Computed values

PBEsol predicts that Ca3SSe2 (#71) has a low-frequency dielectric constant of 12.1.